a 4-atom Cu cluster on bare α-MoO3(010), unreacted with the surface | r2SCAN+rVV10 (remark: this method missed its lab check; may include a change of the surface itself) | energy of the heaped or upright form less the flat-lying form: -0.49 eV
gaseous B(SiH3)3⁻, doublet, anion of: tris(silyl)borane | ωB97X-D3(BJ) | B Hirshfeld charge: -0.33 e | Hirshfeld charge on each silyl ligand: -0.22 e | unpaired spin population on boron from Hirshfeld analysis: 0.52 | Hirshfeld spin population on each silyl ligand: 0.16
amorphous InGaO_x (In/Ga = 1/5), Ga atom (neighbours O at 1.89, 1.92, 2.04 and 2.05 Å; H at 1.62 Å; nearest metal Ga at 3.09 Å; 1.62 Å from the defect) at an O vacancy holding one H (charge +1; as H on metal; the missing O was bonded to 1 In and 2 Ga; nearest metals Ga at 1.8 Å, In at 2.2 Å, Ga at 2.3 Å, Ga at 3.4 Å and Ga at 3.7 Å) | r2SCAN (remark: not checked against measurements; a learned potential made the glass; without the cell's charged background, about 0.2 eV higher per unit of positive charge; with the core hole its sign may differ) | initial-state Ga 1s core-level shift (CLS) from the mean Ga binding energy in the defect-free film: 0.35 eV | initial-state chemical shift of the Ga 1s XPS binding energy from the same atom's defect-free value: 0.33 eV
CpH adsorbed on Ni-terminated δ-Ni2Si(100) (axes b < a < c) | rev-vdW-DF2 | change in zero-point vibrational energy (ZPVE) upon adsorption: 0.04 eV | net adsorbate charge (Bader partitioning of the electron density): -0.18 e | ΔΦ (after minus before adsorption) at one adsorbate per 1.05 nm²: -0.68 eV | highest adsorbate normal-mode frequency (harmonic approximation): 3100 1/cm
isolated neutral O–Xe atom pair, lowest electronic state found | scalar-relativistic r2SCAN | energy of the next electron configuration found above the lowest at 2.6 Å separation: 0.68 eV | energy of the next electron configuration found above the lowest at 2.8 Å separation: 0.40 eV
m-HfO2, pair made of interstitial H and a C substitutional on O, charge +3, at a 3-fold site of O, C1 symmetry, local vibrational mode: the 4th highest of 5 | r2SCAN (remark: its lab check passed, but had no case like this) | harmonic wavenumber ν̃: 960 1/cm | harmonic frequency with ¹³C substituted for ¹²C at the defect C atom: 938 1/cm | harmonic vibrational frequency with ¹⁸O substituted for ¹⁶O at an O site 1.43 Å from the defect C atom: 946 1/cm
am-InGaZnO4, Zn atom (bonded to 3 O; to 5 O without the defect; 2.45 Å from the defect) at an O vacancy (charge +2; the missing O was bonded to 1 In and 3 Zn; nearest metals Zn at 2.2 Å, In at 2.2 Å, Zn at 2.4 Å, Zn at 2.5 Å and Zn at 3.3 Å) | r2SCAN (remark: such values missed their lab check; a learned potential made the glass) | zinc-67 quadrupolar coupling C_Q: 51.9 MHz | η (EFG): 0.42
aqueous complexation reaction [Ru(H2O)6]³⁺ + H2P2O7²⁻ = [Ru(H2P2O7)(H2O)5]⁺ + H2O, ligand, in any protonation state: pyrophosphate | ωB97M-V/SMD//B3LYP-D4 with no outer waters (remark: this method missed its lab check; the method's mean absolute error on like measurements is 8.1 log units) | log₁₀ K_bind (25 °C): 20.0 | Δ_rG⦵(25 °C): -114.3 kJ/mol